Simulation summary

formula & system & theory & remark & result \\
\hline
second intermediate in the aqueous cleavage of the Si-N bond of SiH2(NH2)-NHSiH3 (a cluster model of hydrogen-rich nitride or polysilazane) by water & 3 further explicit waters, in pure water, associative path; at this point: adduct & B3LYP-D4/C-PCM & - & Si–N_LG distance (LG: leaving group) 2.019 angstrom; Si–O distance to the incoming group 1.637 angstrom; angle subtended at the central atom by the added group and the leaving group 94 ° \\
(2×1)-reconstructed Ge(100) surface with each dimer atom capped by a single H & ordered monolayer of the alkyne C12H5F17 (Ge-H* + R-C≡CH → Ge-CH=CHR*, R = 1H,1H,2H,2H-perfluorodecyl), 3.13 molecules per nm², 2 per cell & optB88-vdW on rev-vdW-DF2 geometries & this kind of calculation missed its lab check; such changes were mostly too negative & vacuum level shift ΔE_vac on coating, excluding band bending 0.85 eV \\
elementary step CH₃CH₂NHCH₃* → CH₃NHCH₂CH₂* + H* at the Ni/Si-terminated (111) surface of NiSi & - & harmonic transition-state theory on optB88-vdW//rev-vdW-DF2 & the same calculation in rev-vdW-DF2 missed its lab check on barriers & log10 k_fwd (s⁻¹) at 200 °C -2.4; log10 k_fwd (s⁻¹) at 300 °C 0.1; log10 k_fwd (s⁻¹) at 400 °C 1.9; log10 of the backward rate constant in site⁻¹ s⁻¹ at 300 °C and unit coverages -3.6; log10 of the reactive sticking coefficient at 300 °C -4.0 \\
an isolated pair of neutral Rh and Xe atoms & lowest electronic state found, relative to the separate atoms & scalar-relativistic r²SCAN & not checked against measurements & two-body interaction energy at 1.4 Å separation 47.72 eV; two-body interaction energy at 1.5 Å separation 30.89 eV; two-body interaction energy at 1.6 Å separation 19.96 eV; two-body interaction energy at 1.8 Å separation 8.112 eV; two-body interaction energy at 2 Å separation 2.739 eV; two-body interaction energy at 2.2 Å separation 0.641 eV \\
reactant complex of the gas-phase protolysis Ir(EtCp)(chd) + HCl → Ir(chd)Cl + EtCpH & singlet; EtCpH: 1-ethylcyclopentadiene, chd: 1,3-cyclohexadiene & ωB97X-D3(BJ) & - & r(Ir–C) of the scissile bond 2.19 angstrom; Mayer bond index of the Ir-C bond that the reaction cleaves 2.10; r(H–Cl) of the scissile bond 1.30 angstrom; Mayer bond index of the H-Cl bond that the reaction cleaves 0.90; distance between the Ir and Cl atoms that become bonded in the reaction 3.84 angstrom; Mayer bond order for the iridium–chlorine bond established in the course of the reaction 0.03 \\
amorphous SiOCN with 11 at.% H (Si₄₀O₄₀N₁₈C₁₀H₁₄ model) & reaction Si-O + H2 → Si-H + H-O of one molecule with one Si-O bond, at one 1.63 Å bond picked as typical, with the attacked Si bonded to 3 O and 1 C, and the leaving O to 2 Si at an angle of 160° to the bond & transition-state theory on r²SCAN+rVV10 & not checked against measurements; the glass is a bond-switching model; no tunnelling or back reaction & log10 of the pre-exponential factor in s⁻¹ at 25 °C, including the zero-point contribution 10.8; decadic logarithm of the rate coefficient in s⁻¹ for a molecule in the site neighbouring the bond at 400 °C -8.6; common logarithm of the rate per bond in s⁻¹ at sorption equilibrium with 1 bar of gas at 400 °C -16.0; log10 of the pre-exponential factor in s⁻¹ at 400 °C, including the zero-point contribution 11.2; decadic logarithm of the rate coefficient in s⁻¹ for a molecule in the site neighbouring the bond at 900 °C -0.1; common logarithm of the rate per bond in s⁻¹ at sorption equilibrium with 1 bar of gas at 900 °C -6.5 \\
diffusion of the Al self-interstitial along the coincidence interface of Al-terminated θ-CuAl2(001) with O-terminated α-quartz SiO2(0001) & matched at 3:5 surface cells, rotated by 15°, SiO2 strained by 3.5% and -0.4% & RPBE & the same calculation in r2SCAN missed its lab check; an idealized interface; the defect's lowest form includes an antisite, and might come apart & segregation energy of the defect from the CuAl₂ lattice interior (negative = trapped at the boundary) -1.08 eV \\
Ru(0001) with its terrace covered by 1.0 F per nm² & etch step *RuO + *F → RuOF(g) (the Ru is an adatom, and takes F from the terrace), 1.01 nm² cell & RPBE//r²SCAN+rVV10 & not checked against measurements; a higher saddle may lie on the way; a structure isn't fully relaxed; the saddle may be that of another motion & barrier for the reverse step, starting from the adsorbed products 0.62 eV \\